Computed values

gas-phase dissociative electron attachment e⁻ + n-C3F7 → C2F4⁻ + CF3, parent molecule: heptafluoropropyl radical / PBE0-D3(BJ)//ωB97X-D3(BJ) (remark: not checked against measurements) / thermodynamic threshold energy at 0 K 1.76 eV
the gas-phase ion-pair formation e⁻ + SiCl3(NEtMe) → SiCl3⁻ + NEtMe⁺ (rearranged) + e⁻ / B2GP-PLYP-D3(BJ)//ωB97X-D3(BJ) (remark: not checked against measurements) / thermodynamic threshold energy at 0 K 6.48 eV
electron ionization of gaseous SnH2(CO) with neutral loss of SnH2 to leave CO⁺ and 2 free electrons / ωB97M-V//ωB97X-D3(BJ) (remark: not checked against measurements) / thermodynamic threshold energy at 0 K 14.60 eV
electron-impact fragmentation of SiH2(NiPr2) gas into the cation SiH(NiPr2)⁺ and the atomic anion H⁻ / B2GP-PLYP-D3(BJ)//ωB97X-D3(BJ) (remark: not checked against measurements) / thermodynamic threshold energy at 0 K 9.19 eV
gas-phase EI fragmentation SiCl(OH) + e⁻ → [Si(OH)]⁺ + Cl + 2e⁻ / PBE0-D3(BJ)//ωB97X-D3(BJ) (remark: not checked against measurements) / thermodynamic threshold energy at 0 K 11.36 eV
CFClBr⁻ + H dissociation channel of electron attachment to an isolated CHFClBr molecule / CCSD(T)//ωB97X-D3(BJ) (remark: not checked against measurements) / thermodynamic threshold energy at 0 K 1.89 eV
the gas-phase dissociative ionization e⁻ + Si3Cl8 → SiCl3SiClSiCl3⁺ (rearranged) + Cl + 2 e⁻, parent molecule: octachlorotrisilane / ωB97M-V//ωB97X-D3(BJ) (remark: not checked against measurements) / thermodynamic threshold energy at 0 K 11.93 eV
electron-impact fragmentation of MoHCl3 gas into the cation MoHCl2⁺ and the atomic anion Cl⁻ / PBE0-D3(BJ)//ωB97X-D3(BJ) (remark: not checked against measurements) / thermodynamic threshold energy at 0 K 9.14 eV
gas-phase ion-pair formation e⁻ + Ru(EtCp)Et(CO)2 → Ru(EtCp)(CO)2⁻ + C2H5⁺ + e⁻ / PBE0-D3(BJ)//ωB97X-D3(BJ) (remark: not checked against measurements) / thermodynamic threshold energy at 0 K 8.54 eV
gas-phase EI fragmentation SiHF2Cl + e⁻ → [SiHF2]⁺ + Cl + 2e⁻ / B2GP-PLYP-D3(BJ)//ωB97X-D3(BJ) (remark: not checked against measurements) / thermodynamic threshold energy at 0 K 13.28 eV
gas-phase dissociative electron attachment e⁻ + GeF4(NMe3) → GeF3(NMe3) + F⁻ / ωB97M-V//ωB97X-D3(BJ) (remark: not checked against measurements) / thermodynamic threshold energy at 0 K 1.91 eV
the gas-phase dissociative ionization e⁻ + Si(O)Me2 → SiMe2 + O⁺ + 2 e⁻ / CCSD(T)//ωB97X-D3(BJ) (remark: not checked against measurements) / thermodynamic threshold energy at 0 K 20.04 eV